DFT results

[r2SCAN] InLi2 in Cmcm, #63: real permittivity ε′ at 633 nm = 0.73, imaginary part of the dielectric constant at a wavelength of 633 nm = 14